DFT results

Within r2SCAN, Sm2O2S (P-3m1) is found to have a density of 6.80 g/cc and a signed distance to the hull of all other phases (positive above) of -124 meV atom⁻¹. In the lab, Sm2O2S (P-3m1) shows a density of 6.9 g/cm³ (hexagonal).